Simulation summary

r2SCAN+rVV10 predicts that K2LiAlH6 (Fm-3m) has an incompressibility of 34 GPa.
DFT-r2SCAN gives Ti4Ta4C5N3 (R-3m) an incompressibility of 308 GPa.